Simulation summary

DFT (r2SCAN) run on Nd15Al16O48 in R32 (remark: 4f moments left out; the magnetic order is undecided) finished: net magnetization = 0.0 Bohr magnetons per atom
DFT (r2SCAN) run on Ba4Nb9HO16 in P4/nmm finished: net magnetization = 0.0 Bohr magnetons per atom
r2SCAN+rVV10 run on SrSnO2 in Pmmn, orthorhombic finished: net magnetization = 0.0 Bohr magnetons per atom
r2SCAN+rVV10 run on SnGeAs2 in C2/m finished: net magnetization = 0.0 Bohr magnetons per atom
DFT (r2SCAN) run on Sc2SbSe in Pbam, orthorhombic finished: net magnetization = 0.0 Bohr magnetons per atom
DFT (r2SCAN) run on Ba2BiGaO6 in Fm-3m, cubic finished: net magnetization = 0.0 Bohr magnetons per atom
DFT (r2SCAN) run on ordered Mg0.8Cd0.2Te in I-4, tetragonal finished: net magnetization = 0.0 Bohr magnetons per atom
hybrid DFT (HSE06) run on CdGeO3 ilmenite in R-3 finished: net magnetization = 0.0 Bohr magnetons per atom
DFT (r2SCAN) run on Ba4BiAuGa6Se10S6 in Pm finished: net magnetization = 0.0 Bohr magnetons per atom
DFT (r2SCAN) run on ZnGeP2 (zinc germanium phosphide) in P-4m2, tetragonal finished: net magnetization = 0.0 Bohr magnetons per atom
r2SCANh run on K8Ta7MoO23N in P4mm, tetragonal finished: net magnetization = 0.0 Bohr magnetons per atom
DFT (r2SCAN) run on Zn9GeS10 in C222_1, orthorhombic finished: net magnetization = 0.0 Bohr magnetons per atom
r2SCAN+rVV10 run on HgBeS2 in I-42d, tetragonal finished: net magnetization = 0.0 Bohr magnetons per atom
r2SCAN+rVV10 run on CaPtTeO6 in P312, trigonal finished: net magnetization = 0.0 Bohr magnetons per atom
DFT (r2SCAN) run on Cu7Si6O18 in R3, rhombohedral (remark: the magnetic order is undecided) finished: net magnetization = 0.2 Bohr magnetons per atom
r2SCAN+rVV10 run on Li3Mg3SbAs2 in Imm2 finished: net magnetization = 0.0 Bohr magnetons per atom